Task: estimate the r2SCAN+rVV10 shifted to the HSE06 gap result for monoclinic Mg1 Rb1 Sc1 Se3 (P2$_1$/m, #11).
Answer: direct absorption edge (α = 1 μm⁻¹) 3.20 eV, theoretical offset of the absorption onset above the band gap 0.44 eV, direct absorption edge (α = 10 μm⁻¹) 3.39 eV, coefficient of direct absorption for 589 nm light 0.00 per μm and limiting efficiency of a 0.5-micrometre-thick solar cell based on the direct absorption spectrum 2.5 %

Q: What does r2SCAN shifted to the HSE06 gap give for BaCaZr8(PO4)12 (P-1)?
A: The direct absorption edge (α = 1 μm⁻¹) is 6.35 eV, the theoretical offset of the absorption onset above the band gap is 0.04 eV, the direct absorption edge (α = 10 μm⁻¹) is 6.61 eV, the coefficient of direct absorption for 589 nm light is 0.00 per μm and the limiting efficiency of a 0.5-micrometre-thick solar cell based on the direct absorption spectrum is 0.0 %.